Simulation summary

Q: What does r2SCAN with a full core hole give for an O atom (neighbours In at 2.03 Å (which has 5 O), In at 2.04 Å (6 O), In at 2.10 Å (6 O)) in non-crystalline In-Ga oxide of metal composition In:Ga = 1:1 (quenched structure 7, no defects, broadening of 1 eV, energy axis shifted so the ZnO peak matches experiment) (remark: not checked against measurements; a learned potential made the glass)?
A: The peak absorption cross section at the oxygen K edge (1st peak out of 2) is 0.92 Mb and the O K-edge XANES peak height (absolute cross section, 2nd of 2 peaks) is 0.86 Mb.

Task: estimate the r2SCAN with half a core hole result for an O atom (neighbours Ga at 1.82 Å (which has 4 O), Ga at 1.85 Å (4 O), Zn at 1.94 Å (4 O)) in low-density a-InGaZnO4 (ρ = 5.24 g/cm³) (quenched structure 7, no defects, broadening of 1 eV, energy axis shifted so the ZnO peak matches experiment) (remark: not checked against measurements; a learned potential made the glass).
Answer: peak absorption cross section at the oxygen K edge (1st peak out of 2) 1.19 Mb and O K-edge XANES peak height (absolute cross section, 2nd of 2 peaks) 1.24 Mb

Task: estimate the r2SCAN with half a core hole result for the mean spectrum of 8 random O atoms in non-crystalline In-Zn oxide of metal composition In:Zn = 1:1 (quenched structure 7, no defects, broadening of 1 eV, energy axis shifted so the ZnO peak matches experiment) (remark: not checked against measurements; a learned potential made the glass).
Answer: peak absorption cross section at the oxygen K edge (1st peak out of 2) 0.88 Mb and O K-edge XANES peak height (absolute cross section, 2nd of 2 peaks) 0.92 Mb

Q: What does r2SCAN with a full core hole give for an O atom (neighbours Zn at 1.89 Å (which has 4 O), In at 2.04 Å (4 O), In at 2.20 Å (6 O)) in amorphous In-Ga-Zn oxide (In:Ga:Zn = 2:3:1) (defect-free, quenched sample 3, 1 eV broadening, energy scale calibrated to ZnO's measured peak) (remark: not checked against measurements; a learned potential made the glass)?
A: The peak absorption cross section at the oxygen K edge (1st peak out of 3) is 0.81 Mb, the O K-edge XANES peak height (absolute cross section, 2nd of 3 peaks) is 0.59 Mb and the peak absorption cross section σ_peak at the oxygen K edge (3rd peak out of 3) is 0.64 Mb.

Task: estimate the LAK with a full core hole on r2SCAN geometries result for an O atom (neighbours Ga at 1.83 Å (which has 4 O), Ga at 1.86 Å (3 O), In at 2.21 Å (6 O); 2.3 Å from the defect) at an O vacancy (charge 0; the missing O was bonded to 3 Ga; nearest metals Ga at 1.6 Å, Ga at 1.7 Å, Ga at 2.4 Å, Ga at 2.8 Å and Ga at 3.2 Å) in amorphous 1:4:1 indium-gallium-zinc oxide (broadened by 1 eV, energy scale aligned to the experimental peak of ZnO) (remark: not checked against measurements; a learned potential made the glass).
Answer: peak absorption cross section at the oxygen K edge (1st peak out of 4) 1.03 Mb, O K-edge XANES peak height (absolute cross section, 2nd of 4 peaks) 0.61 Mb, peak absorption cross section σ_peak at the oxygen K edge (3rd peak out of 4) 0.44 Mb and O K-edge NEXAFS peak height (absolute cross section, 4th of 4 peaks) 0.37 Mb

Q: What does r2SCAN with half a core hole give for an O atom (of a hydroxyl; neighbours Ga at 1.94 Å (which has 5 O), Ga at 2.03 Å (6 O), Zn at 2.10 Å (4 O); H at 0.973 Å; 0.97 Å from the defect) at interstitial H (charge +1; as a hydroxyl; nearest metals Ga at 2.5 Å, Zn at 2.6 Å, Zn at 2.7 Å, Ga at 2.8 Å and Zn at 3.0 Å) in non-crystalline Ga-Zn oxide of metal composition Ga:Zn = 1:2 (broadened by 1 eV, energy scale aligned to the experimental peak of ZnO) (remark: not checked against measurements; a learned potential made the glass; includes a lasting rearrangement of the glass)?
A: The peak absorption cross section at the oxygen K edge (1st peak out of 3) is 1.37 Mb, the O K-edge XANES peak height (absolute cross section, 2nd of 3 peaks) is 1.03 Mb and the peak absorption cross section σ_peak at the oxygen K edge (3rd peak out of 3) is 0.80 Mb.

Q: What does LAK with a full core hole on r2SCAN geometries give for an O atom (of a hydroxyl; neighbours Zn at 2.07 Å (which has 4 O), In at 2.16 Å (5 O), In at 2.20 Å (6 O); H at 0.966 Å; 0.97 Å from the defect) at interstitial H (charge +1; as a hydroxyl; nearest metals Zn at 2.5 Å, Zn at 2.6 Å, In at 2.6 Å, In at 2.6 Å and Zn at 2.8 Å) in amorphous In-Zn oxide (In:Zn = 1:2) (1 eV broadening, energy scale calibrated to ZnO's measured peak) (remark: not checked against measurements; a learned potential made the glass)?
A: The peak absorption cross section at the oxygen K edge (1st peak out of 2) is 1.09 Mb and the O K-edge XANES peak height (absolute cross section, 2nd of 2 peaks) is 0.93 Mb.

Q: What does r2SCAN with half a core hole give for an O atom (neighbours In at 2.06 Å (which has 5 O), In at 2.10 Å (5 O), In at 2.18 Å (5 O)) in amorphous In-Zn oxide (In:Zn = 5:1) (defect-free, quenched sample 2, 1 eV broadening, energy scale calibrated to ZnO's measured peak) (remark: not checked against measurements; a learned potential made the glass)?
A: The peak absorption cross section at the oxygen K edge (1st peak out of 3) is 0.92 Mb, the O K-edge XANES peak height (absolute cross section, 2nd of 3 peaks) is 0.89 Mb and the peak absorption cross section σ_peak at the oxygen K edge (3rd peak out of 3) is 0.61 Mb.

Task: estimate the LAK with a full core hole on r2SCAN geometries result for an O atom (neighbours Ga at 1.91 Å (which has 4 O), Ga at 1.97 Å (4 O), Ga at 2.09 Å (5 O), Zn at 2.25 Å (4 O); 2.0 Å from the defect) at an O vacancy (charge +2; the missing O was bonded to 2 Ga and 1 Zn; nearest metals Zn at 1.9 Å, Ga at 1.9 Å, Ga at 3.0 Å, Zn at 3.3 Å and Ga at 3.5 Å) in amorphous Ga-Zn oxide (Ga:Zn = 2:1) (1 eV broadening, energy scale calibrated to ZnO's measured peak) (remark: not checked against measurements; a learned potential made the glass).
Answer: peak absorption cross section at the oxygen K edge (1st peak out of 2) 1.31 Mb and O K-edge XANES peak height (absolute cross section, 2nd of 2 peaks) 0.64 Mb

Task: estimate the r2SCAN with a full core hole result for an O atom (neighbours Ga at 1.91 Å (which has 5 O), Zn at 2.08 Å (4 O), In at 2.16 Å (6 O), In at 2.17 Å (6 O)) in amorphous In-Ga-Zn oxide (In:Ga:Zn = 2:2:1) (defect-free, quenched sample 7, 1 eV broadening, energy scale calibrated to ZnO's measured peak) (remark: not checked against measurements; a learned potential made the glass).
Answer: peak absorption cross section at the oxygen K edge (1st peak out of 2) 1.23 Mb and O K-edge XANES peak height (absolute cross section, 2nd of 2 peaks) 0.86 Mb

Task: estimate the LAK with a full core hole on r2SCAN geometries result for an O atom (neighbours Ga at 1.81 Å (which has 4 O), Zn at 2.05 Å (4 O), In at 2.16 Å (6 O)) in amorphous 2:1:3 indium-gallium-zinc oxide (quenched structure 5, no defects, broadening of 1 eV, energy axis shifted so the ZnO peak matches experiment) (remark: not checked against measurements; a learned potential made the glass).
Answer: peak absorption cross section at the oxygen K edge (1st peak out of 2) 0.94 Mb and O K-edge XANES peak height (absolute cross section, 2nd of 2 peaks) 0.99 Mb

Task: estimate the LAK with a full core hole on r2SCAN geometries result for an O atom (neighbours Zn at 1.96 Å (which has 5 O), Zn at 1.99 Å (5 O), In at 2.11 Å (6 O), In at 2.25 Å (6 O)) in amorphous 2:1:2 indium-gallium-zinc oxide (quenched structure 7, no defects, broadening of 1 eV, energy axis shifted so the ZnO peak matches experiment) (remark: not checked against measurements; a learned potential made the glass).
Answer: peak absorption cross section at the oxygen K edge (1st peak out of 4) 0.79 Mb, O K-edge XANES peak height (absolute cross section, 2nd of 4 peaks) 0.82 Mb, peak absorption cross section σ_peak at the oxygen K edge (3rd peak out of 4) 0.74 Mb and O K-edge NEXAFS peak height (absolute cross section, 4th of 4 peaks) 0.40 Mb